InGaAl3As5 (space group Imm2) / PBEsol+D3(BJ) (remark: doubtful: it includes the strain energy of another functional's geometry) / formation energy from the elements -0.3 eV per atom
HfSnSiGeO8 (space group Cm) / MACE-MPA-0 (machine-learned potential) / formation energy from the elements -2.4 eV per atom
PtPd3Ni2Si3 (space group Amm2) / PW91 (remark: doubtful: it includes the strain energy of another functional's geometry) / formation energy from the elements -0.6 eV per atom
CoCuSn2 (space group P-3m1) / DFT-PBEsol / formation energy from the elements -0.1 eV per atom